formula  space group  theory  remark  formation energy referenced to the F-43m phases of ZnO and CdO [meV atom⁻¹]
ordered Zn0.25Cd0.75O  No. 215  HSE06 hybrid DFT  doubtful: it includes the strain energy of another functional's geometry  15.57
ordered Zn0.5Cd0.5O  No. 115  AM05  doubtful: it includes the strain energy of another functional's geometry  23.22